Simulation summary

| crystal | space group | system | functional | result |
|---|---|---|---|---|
| beta-cobalt monoaluminide | - | - | DFT-PBE | electronic density of states near the Fermi level (within about 0.2 eV) 0.430 states/eV per atom; average Fermi velocity 2.837 10⁵ m/s; direction-averaged Drude plasma frequency 3.963 eV; ρ$_{0λ}$ averaged over transport directions 17.19 10⁻¹⁶ Ω m² |
| TaSi | Cmmm | - | LAK | electronic density of states near the Fermi level (within about 0.2 eV) 0.360 states/eV per atom; average Fermi velocity 9.034 10⁵ m/s |
| TiYO$_3$ | Pm$\bar{3}$m | - | PBE+U | electronic density of states near the Fermi level (within about 0.2 eV) 0.430 states/eV per atom |
| Co$_4$Fe | C2/m | +1% uniaxial strain along [100] | optB88-vdW | electronic density of states near the Fermi level (within about 0.2 eV) 1.030 states/eV per atom; DOS spin polarization near E$_F$ -63.37 %; maximum site-projected spin moment 2.537 μ_B |